Calculated properties

We ran TM on a neutral nickel monovacancy (site 2 of 2) in trigonal Ni$_4$Ag$_3$In$_3$ (P$\bar{3}$m1) (30-atom cell, chemical potentials of the pure elements) (remark: doubtful: it includes the strain energy of another functional's geometry) and found that its ΔE$_f$ is 0.20 eV.
When a neutral Au-on-Zr antisite (13-fold site) in Zr6AuSn2 (P31m) (27-atom cell, from the pure elements) is calculated with rev-vdW-DF2 (remark: doubtful: it includes the strain energy of another functional's geometry), the ΔE$_f$ is 1.01 eV.
We ran hybrid DFT (HSE06) on a neutral nitrogen interstitial defect in hexagonal Fe$_6$GaGe (P$\bar{6}$m2) (24-atom cell, chemical potentials of the pure elements) (remark: doubtful: it includes the strain energy of another functional's geometry) and found that its ΔE$_f$ is 0.66 eV.
We ran rVV10 on a neutral selenium monovacancy (site 2 of 4) in trigonal TaPt$_3$Se$_8$ (P$\bar{3}$m1) (36-atom cell, chemical potentials of the pure elements) and found that its ΔE$_f$ is 1.62 eV.
When neutral tin on the silver site (site 1 of 2) in hexagonal Ag$_6$InSn (P$\bar{6}$m2) (24-atom cell, chemical potentials of the pure elements) is calculated with hybrid DFT (HSE06) (remark: doubtful: it includes the strain energy of another functional's geometry), the ΔE$_f$ is 0.70 eV.
When a neutral boron interstitial defect in cubic RhPd$_7$ (Fm$\bar{3}$m) (Rh-rich limit, 32-atom supercell) is calculated with DFT (r2SCAN), the ΔE$_f$ is -1.09 eV.
When neutral indium on the scandium site (site 2 of 2) in orthorhombic Sc$_2$InAl$_2$N$_5$ (Imm2) (50-atom cell, chemical potentials of the pure elements) is calculated with optB88-vdW (remark: doubtful: it includes the strain energy of another functional's geometry), the ΔE$_f$ is 5.29 eV.
When neutral gallium on the indium site in orthorhombic InGaSSe (Pmn2$_1$) (32-atom cell, chemical potentials of the pure elements) is calculated with DFT (r2SCAN) (remark: doubtful: it includes the strain energy of another functional's geometry), the ΔE$_f$ is 0.09 eV.
We ran DFT-PBEsol on a neutral helium interstitial defect in tetragonal Cd$_2$SSe (I$\bar{4}$2d) (40-atom cell, chemical potentials of the pure elements) and found that its ΔE$_f$ is 0.48 eV.
When a neutral Pt-on-Co antisite (next to 8 Co and 4 Pt) in RhCo5Pt2 (I4/mmm) (32-atom cell, from the pure elements) is calculated with DFT (r2SCAN) (remark: doubtful: it includes the strain energy of another functional's geometry), the ΔE$_f$ is 0.06 eV.
We ran r2SCAN+SOC on neutral antimony on the arsenic site (site 4 of 5) in monoclinic In$_3$Al$_4$As$_5$Sb$_2$ (Cm) (42-atom cell, chemical potentials of the pure elements) (remark: doubtful: it includes the strain energy of another functional's geometry) and found that its ΔE$_f$ is 0.58 eV.
When a neutral germanium monovacancy (next to 2 Ge, 2 Mo and 4 Pt) in orthorhombic MoPt$_2$Ge$_3$ (Pmc2$_1$) (24-atom cell, chemical potentials of the pure elements) is calculated with SevenNet-0 (machine-learned potential) (remark: doubtful: it relaxed to a cell whose proportions differ from the given one's by over 8%), the ΔE$_f$ is 1.45 eV.
When a neutral Na-on-Ag antisite in NaAgF2 (P63/mmc) (32-atom cell, from the pure elements) is calculated with DFT-PBEsol, the ΔE$_f$ is -3.47 eV.
We ran vdW-DF-C09 on a neutral K vacancy in KMnF2Cl2 (C2/m) (24-atom cell, from the pure elements) (remark: not the ground state; doubtful: it includes the strain energy of another functional's geometry) and found that its ΔE$_f$ is 5.32 eV.
We ran DFT-PBEsol on a neutral H interstitial in MnFePt2Ni12 (P4/mmm) (32-atom cell, from the pure elements) and found that its ΔE$_f$ is -0.13 eV.
We ran PET-OMat-S (machine-learned potential) on a neutral tellurium monovacancy (next to 2 Mg, 3 Pb and 1 Sn) in triclinic MgPb$_3$Sn$_2$Te$_6$ (P$\bar{1}$) (36-atom cell, chemical potentials of the pure elements) and found that its ΔE$_f$ is 2.00 eV.
We ran r2SCAN+SOC on a neutral zirconium self-interstitial in monoclinic MgZr$_3$Pt$_2$PdIn$_2$ (Cm) (27-atom cell, chemical potentials of the pure elements) (remark: doubtful: it includes the strain energy of another functional's geometry) and found that its ΔE$_f$ is 3.51 eV.
We ran DFT-PBEsol on a neutral O vacancy in KMnCO3F (P-6c2) (42-atom cell, from the pure elements) (remark: not the ground state) and found that its ΔE$_f$ is 4.39 eV.
We ran DFT-PBEsol on a neutral copper monovacancy (7-fold site) in hexagonal SrCu$_3$Ge$_2$ (P6$_3$/mmc) (36-atom cell, chemical potentials of the pure elements) and found that its ΔE$_f$ is 0.67 eV.
We ran PET-OMat-S (machine-learned potential) on a neutral nitrogen monovacancy (site 4 of 4) in monoclinic Y$_3$Sc$_5$N$_8$ (P2/m) (32-atom cell, chemical potentials of the pure elements) and found that its ΔE$_f$ is 3.33 eV.
When a neutral aluminum monovacancy (site 1 of 2) in tetragonal Y$_2$In$_3$Al$_3$N$_8$ (P$\bar{4}$) (32-atom cell, chemical potentials of the pure elements) is calculated with hybrid DFT (HSE06) (remark: doubtful: it includes the strain energy of another functional's geometry), the ΔE$_f$ is 9.36 eV.
When a neutral selenium monovacancy (site 1 of 5) in a sheet of TiSn$_4$S$_5$Se$_5$ (30-atom cell, chemical potentials of the pure elements) is calculated with DFT (r2SCAN), the ΔE$_f$ is 1.50 eV.
When neutral copper on the platinum site in tetragonal Pt$_2$CuGa (P4/mmm) (32-atom cell, chemical potentials of the pure elements) is calculated with hybrid DFT (HSE06) (remark: doubtful: it includes the strain energy of another functional's geometry), the ΔE$_f$ is 0.75 eV.
When a neutral As-on-P antisite (site 2 of 3) in Ga6P5As (P2) (24-atom cell, from the pure elements) is calculated with hybrid DFT (HSE06) (remark: doubtful: it includes the strain energy of another functional's geometry), the ΔE$_f$ is 0.15 eV.